First-principles data

Compound	Space group	Functional	Remark	First-shell ⟨d⟩ at the Cd site [Å]
SnCd₆S₃Te₄	#44	PBEsol	doubtful: a label or description may not fit the structure that was computed	2.677
Na₂CdSnSTe₃	#8	PBEsol	-	2.561